Calculated properties

Au1 Ca1 Ga1 (Pnma, No. 62) by r2SCAN, from the optical spectrum -> ω_p,intra 4.08 eV
F4 Mn1 V1 (P2/m, No. 10) by r2SCAN+U -> net magnetic moment μ 0.0 Bohr magnetons per atom
Fe1 O16 Sb1 Ti6 (C2/m, No. 12) by derived from displacements and Berry phases for the dielectric response (r2SCAN+U) -> lowest polar phonon frequency 71 1/cm
Rh1 Te3 (P21/c, No. 14) by r2SCAN+rVV10 -> K_0 64 GPa
Cs2 Ni1 O3 Tl1 (P-1, No. 2) by r2SCAN+U -> K_0 25 GPa
Fe3Ni (P4/mmm) by r²SCAN -> crystallographic density D_x 8.13 g/cm3, energy relative to competing phases 24 meV atom⁻¹, cohesive energy of the solid 4.70 eV atom⁻¹, DOS at the Fermi level 0.55 per eV per atom
P2O (Cmce) by rev-vdW-DF2 -> formation energy -0.5 eV atom⁻¹
Li2ZnNi2TiO6 (C2/m) by r²SCAN -> modulus of rigidity (G) 92 GPa, Young's modulus (Y) 231 GPa